Computed values

- Fe2ZnC (space group R3m): r2SCAN electric field gradient (EFG) Vzz at zinc nuclei -4.54 ×10²¹ V/m², electric field gradient asymmetry η at the zinc nucleus 0.00, Zn quadrupolar coupling constant CQ (absolute value) 13.4 MHz, highest nuclear quadrupole resonance frequency of zinc 4.02 MHz, electric field gradient (EFG) Vzz at carbon nuclei 0.42 ×10²¹ V/m², electric field gradient asymmetry η at the carbon nucleus 0.00
- LiEuUF8 (space group I-4): r²SCAN+U electric field gradient (EFG) Vzz at lithium nuclei 0.12 ×10²¹ V/m², electric field gradient asymmetry η at the lithium nucleus 0.18, Li quadrupolar coupling constant CQ (absolute value) 0.119 MHz, highest nuclear quadrupole resonance frequency of lithium 0.060 MHz
- La5BiS4 (space group I4/mmm): r²SCAN+rVV10 electric field gradient (EFG) Vzz at bismuth nuclei 11.5 ×10²¹ V/m², electric field gradient asymmetry η at the bismuth nucleus 0.00, Bi quadrupolar coupling constant CQ (absolute value) 117 MHz, highest nuclear quadrupole resonance frequency of bismuth 19.5 MHz
- ZrNi (space group Pmma): r2SCAN electric field gradient (EFG) Vzz at zirconium nuclei 1.03 ×10²¹ V/m², electric field gradient asymmetry η at the zirconium nucleus 0.35, Zr quadrupolar coupling constant CQ (absolute value) 4.37 MHz, highest nuclear quadrupole resonance frequency of zirconium 1.28 MHz, electric field gradient (EFG) Vzz at nickel nuclei 3.52 ×10²¹ V/m², electric field gradient asymmetry η at the nickel nucleus 0.56
- Sr3TcO6 (space group P21/c): r2SCAN electric field gradient (EFG) Vzz at technetium nuclei 8.51 ×10²¹ V/m², electric field gradient asymmetry η at the technetium nucleus 0.28, Tc quadrupolar coupling constant CQ (absolute value) 26.5 MHz, highest nuclear quadrupole resonance frequency of technetium 4.39 MHz
- Sc2RhGa3 (space group P63/mmc): r2SCAN electric field gradient (EFG) Vzz at gallium nuclei -6.95 ×10²¹ V/m², electric field gradient asymmetry η at the gallium nucleus 0.22, Ga quadrupolar coupling constant CQ (absolute value) 28.8 MHz, highest nuclear quadrupole resonance frequency of gallium 14.5 MHz
- NaLaGa4S8 (space group Fddd): r2SCAN electric field gradient (EFG) Vzz at sodium nuclei 0.27 ×10²¹ V/m², electric field gradient asymmetry η at the sodium nucleus 0.56, Na quadrupolar coupling constant CQ (absolute value) 0.688 MHz, highest nuclear quadrupole resonance frequency of sodium 0.362 MHz
- RbLi6(BO3)2F (space group Pnma): r2SCAN electric field gradient (EFG) Vzz at rubidium nuclei -2.69 ×10²¹ V/m², electric field gradient asymmetry η at the rubidium nucleus 0.52, Rb quadrupolar coupling constant CQ (absolute value) 8.67 MHz, highest nuclear quadrupole resonance frequency of rubidium 4.53 MHz, electric field gradient (EFG) Vzz at boron nuclei 2.67 ×10²¹ V/m², electric field gradient asymmetry η at the boron nucleus 0.13
- tricopper arsenide (Cu3As) (space group I-43d): r2SCAN electric field gradient (EFG) Vzz at copper nuclei 1.76 ×10²¹ V/m², electric field gradient asymmetry η at the copper nucleus 0.64, Cu quadrupolar coupling constant CQ (absolute value) 9.36 MHz, highest nuclear quadrupole resonance frequency of copper 4.99 MHz, electric field gradient (EFG) Vzz at arsenic nuclei 5.25 ×10²¹ V/m², electric field gradient asymmetry η at the arsenic nucleus 0.00
- Ca2Ni7ZnAs3 (space group I-4m2): r2SCAN electric field gradient (EFG) Vzz at calcium nuclei 0.86 ×10²¹ V/m², electric field gradient asymmetry η at the calcium nucleus 0.03, Ca quadrupolar coupling constant CQ (absolute value) 0.853 MHz, highest nuclear quadrupole resonance frequency of calcium 0.183 MHz, electric field gradient (EFG) Vzz at zinc nuclei 0.77 ×10²¹ V/m², electric field gradient asymmetry η at the zinc nucleus 0.00
- Pd6AuGe (space group P4/mmm): r2SCAN electric field gradient (EFG) Vzz at germanium nuclei -1.91 ×10²¹ V/m², electric field gradient asymmetry η at the germanium nucleus 0.00, Ge quadrupolar coupling constant CQ (absolute value) 9.04 MHz, highest nuclear quadrupole resonance frequency of germanium 1.51 MHz
- NbRh2 (space group Pnma): r2SCAN electric field gradient (EFG) Vzz at niobium nuclei -3.13 ×10²¹ V/m², electric field gradient asymmetry η at the niobium nucleus 0.66, Nb quadrupolar coupling constant CQ (absolute value) 24.2 MHz, highest nuclear quadrupole resonance frequency of niobium 3.89 MHz
- BiPdCl6 (space group C2/m): r²SCAN+rVV10 electric field gradient (EFG) Vzz at bismuth nuclei 14.6 ×10²¹ V/m², electric field gradient asymmetry η at the bismuth nucleus 0.70, Bi quadrupolar coupling constant CQ (absolute value) 149 MHz, highest nuclear quadrupole resonance frequency of bismuth 23.8 MHz
- Hf2TaCo2 (space group Immm): r2SCAN electric field gradient (EFG) Vzz at hafnium nuclei -8.74 ×10²¹ V/m², electric field gradient asymmetry η at the hafnium nucleus 0.98, Hf quadrupolar coupling constant CQ (absolute value) 712 MHz, highest nuclear quadrupole resonance frequency of hafnium 137 MHz, electric field gradient (EFG) Vzz at tantalum nuclei 31.1 ×10²¹ V/m², electric field gradient asymmetry η at the tantalum nucleus 0.19
- La5Zn4In (space group P4/mmm): r2SCAN electric field gradient (EFG) Vzz at indium nuclei -8.01 ×10²¹ V/m², electric field gradient asymmetry η at the indium nucleus 0.00, In quadrupolar coupling constant CQ (absolute value) 149 MHz, highest nuclear quadrupole resonance frequency of indium 24.9 MHz
- CaNi6Ga6 (space group Immm): r2SCAN electric field gradient (EFG) Vzz at calcium nuclei -1.40 ×10²¹ V/m², electric field gradient asymmetry η at the calcium nucleus 0.17, Ca quadrupolar coupling constant CQ (absolute value) 1.38 MHz, highest nuclear quadrupole resonance frequency of calcium 0.296 MHz